| compound | symmetry | case | functional | remark | result |
|---|---|---|---|---|---|
| LaNi2Ga | No. 194 | - | PBEsol+DMFT | - | maximum PM-phase persistent d-shell moment 0.067 μ_B; largest equal-time local magnetic moment of any d shell 0.996 μ_B; quasi-particle mass in units of the bare band mass 1.212 |
| Mn3FePd4 | No. 10 | -1% biaxial strain in the (001) plane | PBEsol+DMFT | - | maximum PM-phase persistent d-shell moment 3.913 μ_B; largest equal-time local magnetic moment of any d shell 4.007 μ_B |
| Fe2Pt5Zn | No. 139 | on the lattice of Fe2Ni5Zn | PBEsol+DMFT | - | maximum PM-phase persistent d-shell moment 0.951 μ_B; largest equal-time local magnetic moment of any d shell 1.940 μ_B; quasi-particle mass in units of the bare band mass 1.790 |
| W2VSnSe8 | P3m1 | - | PBEsol+DMFT | - | maximum PM-phase persistent d-shell moment 0.939 μ_B; largest equal-time local magnetic moment of any d shell 2.035 μ_B; quasi-particle mass in units of the bare band mass 1.588 |
| H4NiO2Br2 | No. 12 | - | PBEsol+DMFT | - | maximum PM-phase persistent d-shell moment 1.858 μ_B; largest equal-time local magnetic moment of any d shell 1.896 μ_B |
| CoTeMoO6 | No. 18 | - | PBEsol+DMFT | not the ground state | maximum PM-phase persistent d-shell moment 2.876 μ_B; largest equal-time local magnetic moment of any d shell 2.899 μ_B |
| Fe3CoSi4 | No. 146 | - | PBEsol+DMFT | - | maximum PM-phase persistent d-shell moment 0.388 μ_B; largest equal-time local magnetic moment of any d shell 1.635 μ_B; quasi-particle mass in units of the bare band mass 1.547 |
| V2TiMoS8 | No. 25 | - | PBEsol+DMFT | - | maximum PM-phase persistent d-shell moment 0.663 μ_B; largest equal-time local magnetic moment of any d shell 1.831 μ_B; quasi-particle mass in units of the bare band mass 1.489 |
| FeNi2Co9N3 | P-3m1 | - | PBEsol+DMFT | - | maximum PM-phase persistent d-shell moment 2.891 μ_B; largest equal-time local magnetic moment of any d shell 3.013 μ_B |
| LaCoGe | I41md | - | PBEsol+DMFT | - | maximum PM-phase persistent d-shell moment 0.329 μ_B; largest equal-time local magnetic moment of any d shell 1.488 μ_B; quasi-particle mass in units of the bare band mass 1.439 |
| Fe13Ir3 | No. 123 | - | PBEsol+DMFT | - | maximum PM-phase persistent d-shell moment 2.324 μ_B; largest equal-time local magnetic moment of any d shell 2.635 μ_B |
| Zr2TiPt4Si4 | No. 71 | +2.4% uniaxial strain along [010] | PBEsol+DMFT | - | maximum PM-phase persistent d-shell moment 0.268 μ_B; largest equal-time local magnetic moment of any d shell 1.633 μ_B; quasi-particle mass in units of the bare band mass 1.124 |
| ScRu2GeSi | I4mm | - | PBEsol+DMFT | - | maximum PM-phase persistent d-shell moment 0.069 μ_B; largest equal-time local magnetic moment of any d shell 1.425 μ_B; quasi-particle mass in units of the bare band mass 1.083 |
| RhPd4Zn5 | No. 123 | +2% uniaxial strain along [001] | PBEsol+DMFT | - | maximum PM-phase persistent d-shell moment 0.027 μ_B; largest equal-time local magnetic moment of any d shell 0.991 μ_B; quasi-particle mass in units of the bare band mass 1.016 |
| Ba4NiSbO8 | No. 65 | - | PBEsol+DMFT | - | maximum PM-phase persistent d-shell moment 1.051 μ_B; largest equal-time local magnetic moment of any d shell 1.390 μ_B |
| FeCoNi3 | No. 160 | at 4 GPa | PBEsol+DMFT | - | maximum PM-phase persistent d-shell moment 1.876 μ_B; largest equal-time local magnetic moment of any d shell 2.413 μ_B |